Formula	Symmetry	Case	Theory	Remark	Result
wolframite-type InO4Ta	-	(010)-plane biaxial strain: +1%	mBJ	-	theoretical bandgap 5.2 eV
RbCoO6I	P312	-	TM	-	total magnetic moment per atom 0.1 μ_B/atom
Ag3Au4Mn2	No. 12	-	GGA-PBEsol	-	average DOS within approximately ±0.2 eV of the Fermi level 0.323 states/eV per atom; spin polarisation near the Fermi level -12.22 %; maximum spin magnetic moment on a single atom 4.031 μ_B
Co6Ge4Pt	No. 156	(0001)-plane biaxial strain: -3%	HSE	doubtful: the cell isn't fully relaxed	theoretical bandgap 0.0 eV